DFT results

Compound	System	Theory	Remark	Sole stable charge state within the Si₀.₇₅Ge₀.₂₅ band gap [e]
Si dangling bond (backed by two Si and one O) with As in place of the Si near the interface of SiO2 on Si0.75Ge0.25(001) strained to Si	z = 0.8 Å into Si₀.₇₅Ge₀.₂₅, with z = 0 at interface 2	HSE06	one site in one model; shallow levels aren't counted	0.00